Simulation summary

PtGaNb₆ [Pm-3] was studied in MS2, where its density of states within about 0.4 eV of the Fermi level equals 1.162 states/eV per atom.

Pd₃Ta [Pmmn] was studied in SOGGA, where its density of states within about 0.4 eV of the Fermi level equals 0.513 states/eV per atom.